{"formula": "h-BN", "case": "O(N)–H(i) complex, at the measured lattice, charge +1, spin 1/2, about Cs symmetry, nucleus: B with 3 N at 1.44 to 1.46 Å, 2.98 Å from the atom with the most spin, mean of 2 alike", "xc": "r²SCAN on HSE06 geometries", "e²qQ/h for ¹¹B [MHz]": 3.66, "spin-up minus spin-down electron count in the atom's Voronoi cell [electrons]": 0.003}
{"formula": "Mg1 O1", "case": "B(Mg)–Ga(Mg) complex, charge +1, spin 1/2, about Cs symmetry, nucleus: B with 3 O at 1.53 Å and 3 Mg at 2.53 Å, part of the defect and with the most spin", "xc": "r²SCAN on HSE06 geometries", "remark": "this charge is never the stable one", "e²qQ/h for ¹¹B [MHz]": -1.49, "spin-up minus spin-down electron count in the atom's Voronoi cell [electrons]": 0.652}